r2SCAN+rVV10 predicts that fluorite-type CeO2(111) with a Pt(111) overlayer has an interfacial distance of 2.05 Å.

r2SCAN+rVV10 with HSE06 band edges gives the Fm-3m Li2Te(111)/P63/mmc MoSe2(0001) heterointerface a ΔE_v (Li2Te relative to MoSe2) of 0.892 eV and a ΔE_c (Li2Te relative to MoSe2) of 2.41 eV.

r2SCAN+rVV10 with HSE06 band edges predicts that C2/c GdNbO4(010) on I4/mmm CaO2(001) (remark: 4f levels left out) has a ΔE_v (GdNbO4 relative to CaO2) of -1.77 eV and a ΔE_c (GdNbO4 relative to CaO2) of -1.70 eV.

r2SCAN+rVV10 with HSE06 band edges predicts that the Cd(0001)/1L SnS2 junction (remark: this method failed a lab check: a barrier's change between two contacts, against spectra) has an electron Schottky barrier of 0.120 eV and a hole Schottky barrier of 2.34 eV.

r2SCAN with HSE06 band edges predicts that a Re contact to Si(111) has an electron Schottky barrier of 0.554 eV and a hole Schottky barrier of 0.565 eV. When Re on Si is measured, the Schottky barrier for electrons is 0.77 eV ((100) face, n-type Si, polycrystalline metal, I-V).

r2SCAN+rVV10 gives the Fm-3m Rb2TeCl6(100)/R-3m CdCN2(01-12) interface, coincidence cell 2 a work of separation (WoS) of 0.269 J/m², a closest atomic contact across the interface of 2.72 Å and an interface dipole Δ of -0.625 eV.

r2SCAN+rVV10 with HSE06 band edges predicts that Pnma Pd3B(001)/I222 Ag2BaSnSe4(100) (remark: this method failed a lab check: a barrier's change between two metals on one substrate) has an electron Schottky barrier of 0.909 eV and a hole Schottky barrier of -0.0361 eV.

r2SCAN+rVV10 predicts that the I-42d ZnSnAs2(110)/P3221 SiO2(01-11) interface has a work of separation (WoS) of 0.442 J/m², a closest atomic contact across the interface of 1.80 Å and an interface dipole Δ of -0.464 eV.